Calculated properties

When NaLiNb2O6 (R3) is calculated with SevenNet-0 (machine-learned potential), the volume is 12.0 Å³/atom.

We ran DFT (PBE) on the CoPdGeSi(100) surface (P21) (9.4 Å thin film) and found that its work function is 4.46 eV.

When C(N)^0 (site 1 of 2) in Ti4CN3 (Cmmm) (32-atom host supercell, chemical potentials taken from the elemental phases) is calculated with DFT (PBE), the defect formation energy is 1.58 eV.

When Ta(W) (site 3 of 4) in W4SSe7 (P3m1) (1-in-12 replacement) is calculated with PBE+D3(BJ) (remark: doubtful), the net spin moment of the cell is 0.045 μB and the largest spin moment on one atom is 0.008 μB.

When the AcH2(111) surface (Fm-3m) (16.9 Å thin film) is calculated with DFT (PBEsol), the density of states within about 0.2 eV of the Fermi level is 0.257 states/eV per atom.

When S substituting for N (site 4 of 4) in HfTi2N3 (P2/m) (1 in 12) is calculated with r2SCAN+rVV10, the density of states within about 0.4 eV of the Fermi level is 0.395 states/eV per atom.

When the GeSi2N4(010) surface (P21/m) (7.4 Å thin film) is calculated with DFT (PBE), the ionization energy is 5.97 eV.

When a sheet of Hf2ZrSe4Te2 (C2/m) (number of layers: 2) is calculated with optB88-vdW (remark: doubtful), the density of states within about 0.2 eV of the Fermi level is 0.127 states/eV per atom.

We ran PW91 on a (111) film of Ag (about 12 Å thick, with Cu for the outermost Ag) (remark: doubtful) and found that its work function is 4.33 eV.

When the ScInN2(11-20) surface (R-3m) (4.9 Å thin film) is calculated with DFT (PBEsol), the surface energy is 2.35 J/m2.

We ran CHGNet 0.3.0 (machine-learned potential) on the ε-Ag3Sn(100) surface (4.8 Å thin film) and found that its surface energy is 0.27 J/m2.

We ran revPBE on Mn6IrPt (P-6m2) (+1% biaxial strain in the (0001) plane) and found that its density of states within about 0.4 eV of the Fermi level is 0.922 states/eV per atom.

When PbSiGeC (I212121) is calculated with DFT (PBEsol), the energy of formation is 0.58 eV/atom.

When B(C) (next to 6 Mo) in NbMo3C2N2 (P3m1) (1-in-8 replacement) is calculated with r2SCAN meta-GGA, the substitution energy is 0.32 eV.

When Bi(Sn) (site 2 of 2) in Ti2Sn2S7Se (P3m1) (1-in-6 replacement) is calculated with DFT (PBE) (remark: doubtful: it includes the strain energy of another functional's geometry), the substitution energy is 1.34 eV.

We ran DFT (PBEsol) on Ni(S)^0 in pyrite-type NiS2 (24-atom simulation cell) and found that its density of states within about 0.4 eV of the Fermi level is 0.738 states/eV per atom.